{"formula": "elementary step MoO2I2* → MoO2I* + I* on O-covered Mo(110) with 10.7 preadsorbed O atoms per nm²", "case": "cell cross-section 1.12 nm^2", "xc": "RPBE//rev-vdW-DF2", "remark": "the layer has a lower arrangement that the search missed; the barrier may be far too high, as the path may not begin at the reactant's lowest pose; the layer rearranges into a higher form than its reference, and a lower one may exist; no saddle was found on the path", "energy of the highest point on the proposed path relative to the gas-phase reactant [eV]": -0.54, "highest energy along the proposed pathway minus the clean-surface value, both relative to the gas phase [eV]": 3.14}
{"formula": "reaction Zn(Me-amd)(C2H5)* → Zn(C2H5)* + Me-amd* on Ru(0001)", "case": "Me-amd: N,N'-dimethylacetamidinate", "xc": "optB88-vdW//rev-vdW-DF2", "remark": "the same calculation in rev-vdW-DF2 missed its lab check; no saddle, as the path falls straight to the products; a reactant or product has no intact minimum", "energy of the highest point on the proposed path relative to the gas-phase reactant [eV]": -3.26}
{"formula": "the reaction SiH2Cl2* → SiH2Cl* + Cl* on Si-terminated IrSi(011) (axes b < a < c)", "xc": "RPBE//rev-vdW-DF2", "remark": "no saddle was found on the path; further bonds break past the saddle; the top lies below the separated reactants or products", "energy of the highest point on the proposed path relative to the gas-phase reactant [eV]": 0.23}
{"formula": "Al(CH3)3(ads) → Al(CH3)2(ads) + CH3(ads) on mixed-terminated (Al/Ir) IrAl(110)", "xc": "r2SCAN+rVV10//rev-vdW-DF2", "remark": "the same calculation in rev-vdW-DF2 missed its lab check; the path may not begin at the reactant's pose; no saddle was found on the path", "energy of the highest point on the proposed path relative to the gas-phase reactant [eV]": -2.07}
{"formula": "the reaction cyclo[C(CH3)(SiI3)CHCHCHCH]* → cyclo[C(CH3)(SiI2)CHCHCHCH]* + I* on Sc/Si-terminated ScSi(010) (axes c < a < b)", "xc": "optB88-vdW//rev-vdW-DF2", "remark": "the same calculation in rev-vdW-DF2 missed its lab check; it probably has a faster way to split; no saddle, as the path falls straight to the products; a reactant or product has no intact minimum", "energy of the highest point on the proposed path relative to the gas-phase reactant [eV]": -3.35}
{"formula": "C2H2* → 2 CH* on C-precovered Ir(111) (3.9 C/nm²)", "case": "cell cross-section 1.03 nm^2", "xc": "rev-vdW-DF2", "remark": "this method missed its lab check on clean surfaces' barriers; the search may have missed a lower arrangement of the layer; the barrier may be far too high, as the top wasn't joined to the reactant; any barrier to entering the layer is left out; no saddle, as the path falls straight to the products", "energy of the highest point on the proposed path relative to the gas-phase reactant [eV]": -1.68}
{"formula": "the reaction Mo(CO)6* → Mo(CO)5* + CO* on Si-terminated tetragonal MoSi2(112) precovered with 15.7 Si per nm²", "case": "1.65 nm² cell", "xc": "r2SCAN+rVV10//rev-vdW-DF2", "remark": "the same calculation in rev-vdW-DF2 missed its lab check on clean surfaces' barriers; the barrier may be far too high, as the path may not begin at the reactant's lowest pose; the surface itself rearranges; the layer rearranges into a lower form than its reference; the search may have missed a lower arrangement of the layer; the layer is metastable; the barrier may be far too high, as the top wasn't joined to the reactant; no saddle, as the path falls straight to the products", "energy of the highest point on the proposed path relative to the gas-phase reactant [eV]": -0.66}
{"formula": "reaction Al(CH3CH(CH2)CH3)3* → Al(CH3CH(CH2)CH3)2* + CH3CH(CH2)CH3* on Al-terminated θ-CuAl2(001) precovered with 2.7 CH3CH(CH2)CH3 per nm²", "case": "cell cross-section 1.83 nm^2", "xc": "RPBE//rev-vdW-DF2", "remark": "the layer rearranges into a higher form than its reference, and a lower one may exist; the search may have missed a lower arrangement of the layer; no saddle, as the path falls straight to the products", "energy of the highest point on the proposed path relative to the gas-phase reactant [eV]": 2.40}
{"formula": "SiH3I* dissociation to SiH3* + I* on Si-terminated RhSi(011), a MnP-type structure indexed with b < a < c", "xc": "r2SCAN+rVV10//rev-vdW-DF2", "remark": "the same calculation in rev-vdW-DF2 missed its lab check; no saddle was found on the path", "energy of the highest point on the proposed path relative to the gas-phase reactant [eV]": -0.57}
{"formula": "Rh(CH2CHCH2)3* → Rh(CH2CHCH2)2* + CH2CHCH2* on NH/Rh(111) (NH precoverage = 5.7 nm⁻²)", "case": "cell cross-section 1.57 nm^2", "xc": "r2SCAN+rVV10//rev-vdW-DF2", "remark": "the same calculation in rev-vdW-DF2 missed its lab check on clean surfaces' barriers; any barrier to entering the layer is left out; no saddle, and the path may rise further; the slab's lower magnetic state isn't used", "energy of the highest point on the proposed path relative to the gas-phase reactant [eV]": -0.21}
{"formula": "Al(CH3)3* dissociation into Al(CH3)2* and CH3* on Co(0001)", "xc": "r2SCAN+rVV10//rev-vdW-DF2", "remark": "the same calculation in rev-vdW-DF2 missed its lab check; it probably has a faster way to split; no saddle, as the path falls straight to the products; a reactant or product has no intact minimum", "energy of the highest point on the proposed path relative to the gas-phase reactant [eV]": -1.55}
{"formula": "decomposition of surface-bound Zn(C2H5)Cl to surface-bound Zn(C2H5) and chlorine adatom on W(110)", "xc": "RPBE//rev-vdW-DF2", "remark": "no saddle, as the path falls straight to the products; a reactant or product has no intact minimum", "energy of the highest point on the proposed path relative to the gas-phase reactant [eV]": -0.55}
{"formula": "the reaction RuO2* → RuO* + O* on Al-terminated RuAl(100) precovered with 20.5 O per nm²", "case": "1.07 nm² cell", "xc": "rev-vdW-DF2", "remark": "this method missed its lab check on clean surfaces' barriers; the layer has a lower arrangement that the search missed; the surface itself rearranges; the layer rearranges into a higher form than its reference, and a lower one may exist; may include a further rebuilding of the surface; no saddle, and the path may rise further", "energy of the highest point on the proposed path relative to the gas-phase reactant [eV]": 0.32}
{"formula": "the reaction Al(C2H5)2Br* → Al(C2H5)Br* + C2H5* on Al-terminated Al3Ti(110)", "xc": "r2SCAN+rVV10//rev-vdW-DF2", "remark": "the same calculation in rev-vdW-DF2 missed its lab check; no saddle, as the path falls straight to the products; a reactant or product has no intact minimum", "energy of the highest point on the proposed path relative to the gas-phase reactant [eV]": -1.56}
{"formula": "I2* dissociation into 2 I* on the Al/Rh-terminated RhAl(110) surface", "xc": "rev-vdW-DF2", "remark": "this method missed its lab check; no saddle, as the path falls straight to the products; a reactant or product has no intact minimum", "energy of the highest point on the proposed path relative to the gas-phase reactant [eV]": -3.07}
{"formula": "reaction HF* → F* + H* on N-terminated ε-TaN(10-11)", "xc": "rev-vdW-DF2", "remark": "this method missed its lab check; no saddle, as the path falls straight to the products; a reactant or product has no intact minimum", "energy of the highest point on the proposed path relative to the gas-phase reactant [eV]": -0.79}
{"formula": "TiSi2(131) surface step SiClI3(ad) → SiClI2(ad) + I(ad) (Strukturbericht C54, Si/Ti-terminated, cell edges a < b < c)", "xc": "optB88-vdW//rev-vdW-DF2", "remark": "the same calculation in rev-vdW-DF2 missed its lab check; it probably has a faster way to split; no saddle, as the path falls straight to the products; a reactant or product has no intact minimum", "energy of the highest point on the proposed path relative to the gas-phase reactant [eV]": -2.90}
{"formula": "reaction AlH2(Me-amd)* → AlH(Me-amd)* + H* on Cu(111)", "case": "Me-amd: N,N'-dimethylacetamidinate", "xc": "RPBE//rev-vdW-DF2", "remark": "no saddle, as the path falls straight to the products; a reactant or product has no intact minimum", "energy of the highest point on the proposed path relative to the gas-phase reactant [eV]": -0.49}
{"formula": "dissociation of adsorbed O2 into 2 O adatoms on the Si-terminated TaSi2(10-12) surface", "xc": "RPBE//rev-vdW-DF2", "remark": "it probably has a faster way to split; no saddle, as the path falls straight to the products; a reactant or product has no intact minimum", "energy of the highest point on the proposed path relative to the gas-phase reactant [eV]": -2.07}